DFT results

Calculations on the reaction BuCCH → C6H9* + H* (by C-H scission; BuCCH = 1-hexyne) on OH-terminated amorphous HfO2 (6.7 OH nm⁻²) (1.19 nm² surface unit cell, gas-phase pressure of 10 Pa) with transition-state theory on rev-vdW-DF2//r2SCAN+rVV10 (remark: this method missed its lab check on sticking probabilities; one patch of a glass that a learned potential made; with estimated vibrations) yield a log k (base 10, k in s⁻¹) for the surface reaction from the adsorbed state at 250 °C of 0.0.
With scalar-relativistic PBE0, we obtain for an isolated pair of neutral N and Sb atoms (lowest electronic state found, classical scattering by the repulsive part of the potential, by centre-of-mass energy) (remark: not checked against measurements) a momentum-transfer cross section at 100 eV of 3.04 Å², a momentum-transfer cross section at 300 eV of 1.74 Å², a momentum-transfer cross section at 1000 eV of 0.845 Å² and a momentum-transfer cross section at 3000 eV of 0.374 Å².
Calculations on perovskite CaHfO3 ((001) film at -3% biaxial strain, space group P21/m, pseudocubic axes a ≤ b) with LDA (remark: not checked against measurements) yield a lattice constant a of 3.819 Å, a lattice constant b of 3.819 Å, a c lattice parameter of 4.025 Å, a formula unit volume Vfu of 58.68 Å³, a mean angle subtended at a shared anion by adjacent octahedral cations of 143.3 deg and a max(abs(α − 90°), abs(β − 90°), abs(γ − 90°)) of 2.0 deg.
With harmonic transition-state theory on optB88-vdW//rev-vdW-DF2, we obtain for Mo–O bond scission of MoO* to Mo* + O* over Mo(321) (remark: the same calculation in rev-vdW-DF2 missed its lab check on barriers) a log10 k_fwd (s⁻¹) at 200 °C of 6.8, a log10 k_fwd (s⁻¹) at 300 °C of 7.8, a log10 k_fwd (s⁻¹) at 400 °C of 8.6 and a log₁₀(k_−1/s⁻¹), reverse step, per site with θ = 1 for each reacting adsorbate, T = 300 °C of 9.3.
Calculations on an In atom (neighbours O at 2.05, 2.16, 2.18, 2.27 and 2.32 Å; H at 2.02 Å; nearest metal Ga at 3.06 Å; 2.02 Å from the defect) at interstitial H (charge 0; as H on metal; nearest metals In at 2.0 Å, Ga at 2.1 Å, Ga at 2.7 Å, Ga at 2.7 Å and In at 2.8 Å) in InGaZnO4 (amorphous, quench rate = 3 K/ps) with r2SCAN (remark: a learned potential made the glass; the structure isn't a minimum in HSE06; this method's Ga and In couplings were 30 to 70% too small in two measured radicals; the isotropic part lacks core polarization; this form is never the stable one in HSE06) yield an isotropic hyperfine constant A_iso of ¹¹⁵In of -235 MHz, a ¹¹⁵In A-tensor principal value (smallest by absolute value) of -204 MHz, a principal value of A(¹¹⁵In) with the second-largest magnitude of -248 MHz and a principal hyperfine parameter Aii of ¹¹⁵In (largest in magnitude) of -253 MHz.
Calculations on a full inhibitor layer of 1,2-ethanedithiol (bound by ethanedithiol → C2H5S2* + H*, opening a bond of the surface) on OH-terminated amorphous SiO2 (4.1 OH nm⁻²) (in-plane cell area 1.45 nm², areal density of 3.4 molecules/nm²) with r2SCAN+rVV10 (remark: one patch of a glass that a learned potential made; sensitive to the site; the slab has a lower form; this layer may not form) yield a mean S-Si bond length to the surface of 2.12 Å, a mean Bader (QTAIM) charge of a molecule's largest adsorbed fragment of -0.68 e and an inhibitor-induced change in the dipole moment of the cell, relative to the uninhibited surface, positive if its positive end points away from the surface of -0.28 e Å.
With B2GP-PLYP-D3(BJ)//ωB97X-D3(BJ), we obtain for the gas-phase dissociative electron attachment e⁻ + FeCpCl(CO)2 → FeCl(CO)2⁻ + Cp (remark: not checked against measurements; the double hybrid and the other functionals disagree) a thermochemical onset at 0 K of 1.41 eV.
With optB86b-vdW on r2SCAN geometries, we obtain for Ag substituting for N in cubic tungsten mononitride (WN) (Pm-3m) (remark: not checked against measurements) a heat of solution of silver (references: bulk Ag, N2) of 5.37 eV.